{"compound": "N on C's site with added H near the interface of nitrided SiO2 on the polar faces of 4H-SiC", "system": "1.4 Å into 4H-SiC from interface 1, Si face (0001) of 4H-SiC against nitrided SiO2", "method": "hybrid DFT (HSE06)", "remark": "one site in one model", "net magnetic moment (spin only) in charge state -2 [Bohr magnetons]": 0.00}
{"compound": "one H2 molecule on free-standing trigonal-prismatic (1H) monolayer MoS2 with a vacancy cluster of one Mo and all six surrounding S", "system": "at the top of the permeation barrier", "method": "rev-vdW-DF2 on r²SCAN+rVV10 geometries", "remark": "the gas bonds to the opening on its way, and may stay there; the molecule splits and forms again on the way; the molecule can also react with the sheet", "total magnetic moment [Bohr magnetons]": 4}
{"compound": "Ga-on-Si substitution near the Si3N4/polar Al0.25Ga0.75N interfaces", "system": "1.9 Å on the a-Si3N4 side of interface 1, Al0.25Ga0.75N(0001) metal face, site bonded to 4 N atoms", "method": "hybrid DFT (HSE06)", "remark": "one site in one model; the defect moves or rebonds away from this site", "net magnetic moment (spin only) in charge state +1 [Bohr magnetons]": 0.00, "Ga–H bond length, the shortest bond of the Ga atom, in charge state +1 [Å]": 1.862, "IAO atomic charge of Ga for the defect in charge state +1 [e]": 0.83}
{"compound": "interstitial hydrogen near the interface of amorphous Al2O3 on (-201) β-Ga2O3", "system": "0.2 Å into the β-Ga2O3 from interface 1, bonded to 1 O at charge +1, bonded to 3 Al at charge -1", "method": "hybrid DFT (HSE06)", "remark": "one site in one model", "net magnetic moment (spin only) in charge state 0 [Bohr magnetons]": 1, "IAO atomic charge of H for the defect in charge state 0 [e]": 0.05, "highest Hirshfeld atomic spin density, on H, q = 0 [Bohr magnetons]": 0.30}